DFT results

an SnS-type monolayer of PbSnSeTe (Sn and Se above, Pb and Te below), uniform polarization reversal at fixed lattice, s is the path length over all atoms | r²SCAN+rVV10 (remark: not checked against measurements) | cation off-centring along the armchair axis at path coordinate s = 0.9 Å: -0.23 angstrom | cation off-centring along the armchair axis at path coordinate s = 1.01 Å: -0.27 angstrom | cation off-centring along the armchair axis at path coordinate s = 1.13 Å: -0.32 angstrom